{"compound": "TiSi4C5", "space_group": "No. 82", "system": "neutral Si_C defect (next to 4 Si), pure-element reservoirs, 40-atom supercell", "method": "HSE06", "defect formation enthalpy ΔHf [eV]": 3.0}
{"compound": "Al2BPAs2", "space_group": "No. 156", "system": "(11-20) face, 3.7-Å-thick slab", "method": "PET-OMat-S (machine-learned potential)", "γ_surf [J/m^2]": 0.3}
{"compound": "Al5B20C2N23", "space_group": "P1", "system": "close pair", "method": "B3PW91", "theoretical largest Eg near the Fermi energy [eV]": 4.675, "theoretical energy gap between occupied and unoccupied states [eV]": 4.675}
{"compound": "Ru12AlGa2 intermetallic", "space_group": "No. 87", "method": "PBEsol", "mean atomic volume [Å³ per atom]": 14}
{"compound": "La3LuO6 (lanthanum lutetium oxide)", "space_group": "No. 6", "system": "neutral V_La defect (site 1 of 3), pure-element reservoirs, 30-atom supercell", "method": "r2SCAN+D3(BJ)", "defect formation enthalpy ΔHf [eV]": 12.1}
{"compound": "hexagonal perovskite Nb4Ba5O15", "system": "Sc_Nb defect (3-fold site), site fraction 1/4", "method": "SCAN+rVV10", "substitution energy [eV]": 3.6}
{"compound": "Ta2CN", "space_group": "No. 187", "system": "(11-20) face, 8.9-Å-thick slab", "method": "r2SCAN", "average nearest-neighbor distance [Å]": 2.141, "film thickness (nucleus to nucleus) [Å]": 7.236, "shortest interatomic distance [Å]": 2.020}
{"compound": "β-YF3-type ytterbium trifluoride", "system": "(010) face, 10.1-Å-thick slab", "method": "PBEsol", "work function [eV]": 8.3}
{"compound": "BaPdTe (barium palladium telluride)", "space_group": "No. 194", "system": "Y_Ba defect, site fraction 1/8", "method": "r2SCAN", "substitution energy [eV]": 1.6}
{"compound": "CaRhBi2 intermetallic", "space_group": "No. 129", "method": "LDA", "theoretical band gap [eV]": 0.0}
{"compound": "CuTeSeCl", "space_group": "No. 14", "system": "two-dimensional structure, 3 monolayers", "method": "r2SCAN+D4", "conduction-band effective mass [m_0]": 1.47}
{"compound": "BaMgS2", "space_group": "Pnma", "system": "(100) surface, 14.3 Å film", "method": "PBEsol", "γ_surf [J/m^2]": 0.6}
{"compound": "PtNi2", "space_group": "I41/amd", "system": "(001) surface, 5.5 Å film", "method": "HSE06", "remark": "doubtful: it includes the strain energy of another functional's geometry", "γ_surf [J/m^2]": 1.5}
{"compound": "orthorhombic silicon diselenide", "system": "Mo_Si defect, site fraction 1/12", "method": "HSE06+D3(BJ)", "remark": "doubtful: it includes the strain energy of another functional's geometry", "substitution energy [eV]": 2.0}
{"compound": "WIrRh2 intermetallic", "space_group": "No. 38", "system": "Nb_W defect (site 2 of 2), site fraction 1/8", "method": "r2SCAN+SOC", "electronic density of states near the Fermi level (within about 0.4 eV) [states/eV per atom]": 0.625}
{"compound": "NbIr intermetallic", "system": "slab cut parallel to the (101) plane, ~9 Å thick, outermost Nb replaced by Ta", "method": "HISS", "theoretical band gap [eV]": 0.0}